Calculated properties

Within GGA-PBEsol, Zr4NbC4 [I4/m] is found to have an energy of formation of -0.81 eV/atom.
Within WC, the HgTlCl (100) surface [#129] (film 6.5 angstroms in thickness) (remark: doubtful: it includes the strain energy of another functional's geometry) is found to have a surface energy of 0.22 J/m2.
Within r²SCAN, the Co2Ni2Cu3 (10-11) surface [#166] (film 8.5 angstroms in thickness) is found to have a work function of 4.60 eV.
A substitutional vanadium impurity at the Mn site in full-Heusler MnCo2Al (1/8 substitution) was studied in GGA-PBEsol, where its substitution energy equals -0.62 eV.
the Ir3Cu4Al3 (100) surface [#10] (film 16.9 angstroms in thickness) was studied in GGA-PBEsol, where its surface energy equals 2.04 J/m2.
Within HSE06, MnFe2Ni3 [#129] is found to have a computed band gap of 0.00 eV.
Within HSE06, Ir substituting for Pt in B20 PtAl [P213] (1 in 16) is found to have a density of states within about 0.4 eV of the Fermi level of 0.241 states/eV per atom.
the 2H delafossite silver aluminate (10-10) surface (film 5.0 angstroms in thickness) was studied in HISS, where its ionization energy equals 6.16 eV.